Crystal, Case, Functional, Remark, Result
bare W(110) surface, "ordered monolayer of the amine C4H11N (R-NH2 → RNH2*, R = butyl), 3.54 molecules per nm², 1 per cell", rev-vdW-DF2, -, total number of gauche linkages in the tails 0 per cell; avg. no. of bonds to substrate 1 per molecule; adsorbate–substrate bond distance r(N–W) 2.30 Å
bare monoclinic ZrO2(-111), "ordered monolayer of the phosphonic acid C8H19O3P (R-PO(OH)2 → RPO3H* + H*, R = octyl, H* on a surface anion), 2.25 molecules per nm², 1 per cell", rev-vdW-DF2, "protons moved, so the layer isn't quite the equation's product", total number of gauche linkages in the tails 0 per cell; avg. no. of bonds to substrate 3 per molecule; mean O_ads–Zr_surf bond length 2.19 Å
bare wurtzite ZnO(10-10), "ordered monolayer of the phosphonic acid C8H19O3P (R-PO(OH)2 → RPO3H* + H*, R = octyl, H* on a surface anion), 3.98 molecules per nm², 2 per cell", rev-vdW-DF2, "a proton has passed between the heads, so the equation gives their average form", total number of gauche linkages in the tails 0 per cell; avg. no. of bonds to substrate 1.5 per molecule; mean O_ads–Zn_surf bond length 1.93 Å
bare rutile TiO2(110), "ordered monolayer of the thiol C8H18S (R-SH → RS* + H*, R = octyl, H* on a surface anion), 5.23 molecules per nm², 2 per cell", rev-vdW-DF2, "sensitive to the slab's thickness; not every molecule is bonded to the surface; protons moved, so the layer isn't quite the equation's product", total number of gauche linkages in the tails 0 per cell; avg. no. of bonds to substrate 0.5 per molecule; adsorbate–substrate bond distance r(S–Ti) 2.39 Å
bare Cu(100) surface, "ordered monolayer of the thiol C18H38S (R-SH → RS* + ½ H2, R = octadecyl), 4.51 molecules per nm², 2 per cell", rev-vdW-DF2, without the metal adatoms that real thiolates bind, total number of gauche linkages in the tails 0 per cell; avg. no. of bonds to substrate 4 per molecule; mean S_ads–Cu_surf bond length 2.35 Å
bare Ta(110) surface, "ordered monolayer of the thiol C10H5F17S (R-SH → RS* + ½ H2, R = 1H,1H,2H,2H-perfluorodecyl), 3.26 molecules per nm², 1 per cell", rev-vdW-DF2, -, total number of gauche linkages in the tails 0 per cell; avg. no. of bonds to substrate 4 per molecule; mean S_ads–Ta_surf bond length 2.59 Å
bare Ag(111) surface, "ordered monolayer of the phosphonic acid C12H27O3P (R-PO(OH)2 → RPO3H* + ½ H2, R = dodecyl), 4.63 molecules per nm², 1 per cell", rev-vdW-DF2, -, total number of gauche linkages in the tails 0 per cell; avg. no. of bonds to substrate 2 per molecule; mean O_ads–Ag_surf bond length 2.25 Å
clean Cu2O(111) surface, "ordered monolayer of the sulfonic acid C8H18O3S (R-SO3H → RSO3* + H*, R = octyl, H* on a surface anion), 3.23 molecules per nm², 1 per cell", rev-vdW-DF2, a non-stoichiometric surface may be more stable; includes a rearrangement of the surface, total number of gauche linkages in the tails 0 per cell; avg. no. of bonds to substrate 1 per molecule; adsorbate–substrate bond distance r(O–Cu) 1.86 Å